Simulation summary

1. a-In-Zn-O (cation ratio In:Zn = 1:5), O atom (of those within 4 Å) whose 1s level changes most at an O vacancy holding two H (charge 0): r2SCAN meta-GGA (remark: such values missed their lab check; a learned potential made the glass) mean magnitude of the ¹⁷O quadrupolar coupling constant C_Q over 6 sites 3.72 MHz, minimum magnitude of the ¹⁷O quadrupolar coupling constant C_Q over 6 sites 2.27 MHz, unsigned ¹⁷O QCC (C_Q), max. over 6 sites 4.73 MHz, standard deviation (1σ) of the magnitude of the ¹⁷O quadrupolar coupling constant C_Q over 6 sites 1.06 MHz